Computed values

When a W-on-Hf substitution complexed with an O vacancy defect in monoclinic hafnium oxide (P21/c) (charge -2, spin 1, on the O site with 3 Hf at a mean 2.08 Å, about C1 symmetry, nucleus: O with 3 Hf at 2.05 to 2.12 Å, 3.31 Å from the atom with the most spin) is calculated with HSE06 (remark: the ground state is unsure), the smallest-magnitude principal value of the ¹⁷O hyperfine tensor is -2.63 MHz, the oxygen-17 hyperfine interaction tensor eigenvalue with the middle absolute value is -2.76 MHz, the ¹⁷O A-tensor eigenvalue of largest magnitude is -7.09 MHz and the core-polarisation term of the isotropic ¹⁷O HFCC is 1.02 MHz. When a Mg-on-Al substitution in theta-alumina (C2/m) (charge 0, spin 1/2, on the Al site with 6 O at a mean 1.93 Å, about C1 symmetry, nucleus: O with 3 Al at 1.77 to 1.89 Å, 3.08 Å from the atom with the most spin) is calculated with HSE06 (remark: HSE06, which gave the structure, may spread the hole too far), the smallest-magnitude principal value of the ¹⁷O hyperfine tensor is 0.85 MHz, the oxygen-17 hyperfine interaction tensor eigenvalue with the middle absolute value is 0.92 MHz, the ¹⁷O A-tensor eigenvalue of largest magnitude is -10.2 MHz and the core-polarisation term of the isotropic ¹⁷O HFCC is 2.86 MHz.